isotropic Eliashberg theory in r2SCAN run on KCuSn2 (space group Cmcm, No. 63) finished: Tc (isotropic Migdal–Eliashberg) = 0.0 K